DFT results

formula	symmetry	system	functional	remark	result
Sr2Ir	Fm-3m	(110) surface, 10.1 Å film	rev-vdW-DF2	-	DOS within ~0.2 eV of E_F 0.961 states/eV per atom
Hf-Ru-Pd compound Hf3RuPd2	P4/mmm	(110)-oriented surface, 6.8 Å film	LDA	-	DOS within ~0.2 eV of E_F 0.822 states/eV per atom
Rh-Pt compound RhPt3	Pm-3m	-	HSE06	-	DOS within ~0.2 eV of E_F 1.240 states/eV per atom; mean magnitude of the group velocity on the Fermi surface 4.416 10⁵ m/s
TaCo6Al5	Cmmm	(010) surface, 18.3 Å film	r2SCAN	-	DOS within ~0.2 eV of E_F 0.414 states/eV per atom; spin polarization near the Fermi level 40.65 %; maximum local spin moment 1.164 Bohr magnetons
scandium zirconium nitride ScZr4N5	-	(110)-cut slab, about 10 Å thick ({210} on the underlying cubic axes), with P for the outermost N	BEEF-vdW	-	DOS within ~0.2 eV of E_F 0.369 states/eV per atom
yttrium scandium sulfide YSc5S6	C2/m	(010)-oriented surface, 16.5 Å film	BEEF-vdW	-	DOS within ~0.2 eV of E_F 0.519 states/eV per atom
Sr-Ag-In compound Sr2Ag2In	C2/c	(010)-oriented surface, 6.1 Å film	HSE06	doubtful	DOS within ~0.2 eV of E_F 0.494 states/eV per atom
Cu-Ga-Al compound Cu5GaAl2	I4/mmm	(100)-oriented surface, 8.4 Å film	PBEsol	-	DOS within ~0.2 eV of E_F 0.320 states/eV per atom
platinum telluride PtTe5	P2/m	(100)-oriented surface, 20.4 Å film	HISS	-	DOS within ~0.2 eV of E_F 0.333 states/eV per atom
Ni6Cu3Sn2Sb	P-3m1	(10-10) surface, 10.8 Å film	r2SCAN+rVV10	-	DOS within ~0.2 eV of E_F 0.612 states/eV per atom
Co-Al compound CoAl5	P-3m1	(10-10)-oriented surface, 12.1 Å film	HSE06	-	DOS within ~0.2 eV of E_F 0.309 states/eV per atom; spin polarization near the Fermi level -8.25 %; maximum local spin moment 1.780 Bohr magnetons
CrP	I41md	(100) surface, 10.5 Å film	LDA	-	DOS within ~0.2 eV of E_F 0.886 states/eV per atom; spin polarization near the Fermi level 11.98 %; maximum local spin moment 2.930 Bohr magnetons